Computed values

* non-crystalline InGaZnO₄, O atom (bonded to 1 In, 2 Ga and 1 Zn; 3.23 Å from the defect) at an O vacancy holding one H (charge +1; as H on metal; the missing O was bonded to 1 In, 1 Ga and 2 Zn; nearest metals Ga at 2.0 Å, Zn at 2.2 Å, Zn at 2.4 Å, In at 3.0 Å and Ga at 3.1 Å): LAK on r2SCAN geometries (remark: such values missed their lab check; a learned potential made the glass) quadrupole coupling C_Q of ¹⁷O -2.44 MHz